{"formula": "bare monoclinic-phase HfO₂ (1̄11) substrate", "case": "surface Hf atom (bonded to 6 O, and to F of the adsorbate; 1.3 Å below the adsorbate-free surface's top heavy atom; one of 4 alike) beside the adsorbed product of the step WF6 → WF5* + F*, at a coverage of 0.76/nm²", "xc": "HSE06 ΔSCF on r2SCAN+rVV10 geometries", "remark": "its lab check passed, but had no case like this; its calibration, in a metal, may not carry over; the product may have lower forms; less sure for a transition metal in a compound", "E_B(Hf 4f7/2) (adsorbate-free surface E_vac = 0, calibrated to one experimental line) [eV]": 21.73}
{"formula": "clean AlN(101̄0) slab", "case": "Hf atom (bonded to 4 N, and to 2 N of the surface) of intact adsorbed Hf(NEtMe)4, at a coverage of 0.59/nm²", "xc": "HSE06 ΔSCF on r2SCAN+rVV10 geometries", "remark": "its lab check passed, but had no case like this; partly dissociated, with a bond stretched by over 18%; its calibration, in a metal, may not carry over; at best metastable, as a reacted form is lower; less sure for a transition metal in a compound", "E_B(Hf 4f7/2) (adsorbate-free surface E_vac = 0, calibrated to one experimental line) [eV]": 21.67}
{"formula": "bare β-Si3N4(0001)", "case": "Hf atom (bonded to 4 N, and to 3 N of the surface) of intact adsorbed Hf(NEtMe)4, coverage 0.67 per nm²", "xc": "r2SCAN ΔSCF on r2SCAN+rVV10 geometries", "remark": "its lab check passed, but had no case like this; the surface is metastable, as it has a lower form; partly dissociated, with a bond stretched by over 18%; its calibration, in a metal, may not carry over; less sure, as electrons probably drifted into a level that the hole pulls down; less sure for a transition metal in a compound", "E_B(Hf 4f7/2) (adsorbate-free surface E_vac = 0, calibrated to one experimental line) [eV]": 22.12}
{"formula": "clean β-Ga₂O₃(010) surface", "case": "Hf atom (in C6H18HfN3; bonded to 3 N, and to 2 O of the surface) of the adsorbed product of the step Hf(NMe2)4 → Hf(NMe2)3* + NMe2*, at a coverage of 0.73/nm²", "xc": "HSE06 ΔSCF on r2SCAN+rVV10 geometries", "remark": "its lab check passed, but had no case like this; the surface is metastable, as it has a lower form; its calibration, in a metal, may not carry over; the product may have lower forms; less sure for a transition metal in a compound", "E_B(Hf 4f7/2) (adsorbate-free surface E_vac = 0, calibrated to one experimental line) [eV]": 21.93}
{"formula": "α-cristobalite SiO2(101) with 4.9 F per nm²", "case": "Hf atom (bonded to 4 N, and to F of the surface) of intact adsorbed Hf(NEtMe)4, coverage 0.61 per nm²", "xc": "r2SCAN ΔSCF on r2SCAN+rVV10 geometries", "remark": "its lab check passed, but had no case like this; its calibration, in a metal, may not carry over; less sure for a transition metal in a compound", "E_B(Hf 4f7/2) (adsorbate-free surface E_vac = 0, calibrated to one experimental line) [eV]": 21.32}
{"formula": "amorphous Si₂N₂O terminated with 1.7 NH₂, 3.4 OH and 3.4 NH per nm²", "case": "Hf atom (bonded to 4 I, and to O of the surface) of intact adsorbed HfI4, at a coverage of 0.85/nm²", "xc": "r2SCAN ΔSCF on r2SCAN+rVV10 geometries", "remark": "its lab check passed, but had no case like this; one small patch, and a learned potential made the glass; the surface is metastable, as it has a lower form; its calibration, in a metal, may not carry over; a bond of the surface opens; less sure for a transition metal in a compound", "E_B(Hf 4f7/2) (adsorbate-free surface E_vac = 0, calibrated to one experimental line) [eV]": 21.08}
{"formula": "a-Ta₂O₅ (4.7 OH/nm²)", "case": "Hf atom (in C6H17HfN2O; bonded to 2 N and O, and to 2 O of the surface) of the adsorbed product of the step O-Hf(NEtMe)3* + H2O → O-Hf(NEtMe)2(OH)* + HNEtMe (earlier: Hf(NEtMe)4 binds at O-H and loses NEtMe as HNEtMe), at a coverage of 0.79/nm²", "xc": "PBEsol ΔSCF on r2SCAN+rVV10 geometries", "remark": "its lab check passed, but had no case like this; one small patch, and a learned potential made the glass; the surface is metastable, as it has a lower form; its calibration, in a metal, may not carry over; the product may have lower forms; less sure for a transition metal in a compound", "E_B(Hf 4f7/2) (adsorbate-free surface E_vac = 0, calibrated to one experimental line) [eV]": 20.11}